{"formula": "Hf2O6Ti", "sg": "P42/mnm, tetragonal", "xc": "r2SCAN", "rms displacement along one axis (O, 0 K) [pm]": 5.4, "rms displacement along one axis (O, 300 K) [pm]": 7.2, "rms displacement along one axis (Ti, 0 K) [pm]": 3.9, "rms displacement along one axis (Ti, 300 K) [pm]": 6.6, "rms displacement along one axis (Hf, 0 K) [pm]": 2.9, "rms displacement along one axis (Hf, 300 K) [pm]": 6.1}
{"formula": "NdRuSi2", "sg": "P21/m", "xc": "r2SCAN", "highest phonon energy [meV]": 58}